According to r2SCAN+rVV10, the etch step (*Si)3SiBr + HCl(g) → (*Si)2SiBrCl + *SiH (HCl breaking the Si-Si back bond) on Br-terminated Si(111) (one Br per surface Si atom) (1.15 nm² surface cell) has a length of the new Si-Cl bond in the product of 2.04 Å and a length of the new Si-H bond in the product of 1.50 Å.